Calculated properties

r2SCAN gives rhombohedral Sc2GeSe (R-3m, #166) a plasma energy (a) of 2.5 eV and a plasma energy (c) of 2.3 eV. r2SCAN predicts that SrTiGeO5 (C2/c) (remark: has imaginary modes; without LO-TO splitting) has a highest zone-center phonon of 867 cm-1. r²SCAN+U predicts that monoclinic Ga2AlVO6 (C2/c, #15) has a formation energy of -2.57 eV/atom. HSE06 predicts that the Sr 3d5/2 core level of monoclinic SrMoO3 (C2/m, #12) has a binding energy from the valence band top of 132.09 eV.